Within r²SCAN, a-Ga-Zn-O (Ga:Zn = 2:1) containing an O_i defect (site with a peroxide configuration at q = 0, one O bonded to two Ga (2.04, 2.21 Å), the other to Zn (1.94 Å) and Ga (2.03 Å)) (remark: a learned potential made the glass; not checked against measurements, and a related check on crystals missed; one site in one model) is found to have a (0/2−) charge transition level above the VBM of 0.61 eV.
Within G₀W₀@r2SCAN + r2SCAN relaxation energies, interstitial Ta in HfZrO4 (Cmmm) (remark: a lower state may be missing; spin-orbit coupling matters here, and is left out; less sure for a partly filled d or f shell; an unsure finite-size correction; the host's gap may be too narrow; not converged with the cell's size; not checked against measurements) is found to have a (5+/3+) charge transition level above the VBM of 3.40 eV.
A Ru_{In} center in zinc blende InP was studied in r2SCAN+rVV10 with HSE06 band edges (remark: less sure for a partly filled d or f shell), where its (+/0) charge transition level above the VBM equals 0.89 eV and its (+/0) charge transition level below the CBM equals 0.53 eV.
A Vac_{In} center in InGaZnO4 (P2/m) (ordered cation arrangement, at the In site with 6 O nearest neighbours, mean distance 2.19 Å, net magnetization 1 μB in charge state -2 and 0 μB in charge state -3) was studied in r²SCAN (remark: this method missed its lab check), where its (2−/3−) charge transition level above the VBM equals 0.71 eV and its (2−/3−) charge transition level below the CBM equals 1.09 eV.
interstitial O inside the layer in free-standing monolayer 2H-MoS2 was studied in r2SCAN+rVV10 + SOC (remark: the same atoms are lower as another defect; such values missed their lab check), where its (+/0) charge transition level above the VBM equals -0.31 eV, its (+/0) charge transition level below the CBM equals 2.04 eV, its vacuum-aligned ε(+1/0) equals -6.43 eV, its (0/−) charge transition level above the VBM equals 2.09 eV, its (0/−) charge transition level below the CBM equals -0.37 eV and its vacuum-aligned ε(0/-1) equals -4.03 eV.
A Zn_{i} center in bixbyite Sc2O3 was studied in DD-RSH-CAM (remark: a lower state may be missing; a charge may not be stable; the host's gap may be too wide; this method missed its lab check), where its (0/−) charge transition level above the VBM equals 6.32 eV, its (0/−) charge transition level below the CBM equals 0.96 eV, its (−/2−) charge transition level above the VBM equals 6.37 eV and its (−/2−) charge transition level below the CBM equals 0.90 eV.
oxygen interstitial (O_i) in a-In-Ga-Zn-O with In:Ga:Zn = 3:2:1 (at a site where it rests at charge 0 as a peroxide ion, with O bonded to In at 2.14 Å, In at 2.14 Å, and O bonded to Zn at 1.96 Å, In at 2.24 Å, Zn at 2.30 Å) was studied in r²SCAN (remark: a learned potential made the glass; not checked against measurements, and a related check on crystals missed; one site in one model), where its (0/2−) charge transition level above the VBM equals 0.40 eV.
Within DD-r2SCAN, a H_{i}-Vac_{Ga} pair in CuAu-I ordered InGaAs2 (ordered alloy, ground-state structure in each charge state) (remark: not checked against measurements) is found to have a (−/2−) charge transition level above the VBM of 0.34 eV, a shift per unit pressure of the (-1/-2) defect level measured from the valence band edge, ET − EV of -10 meV/GPa and a d[EC − ε(-1/-2)]/dP of 109 meV/GPa.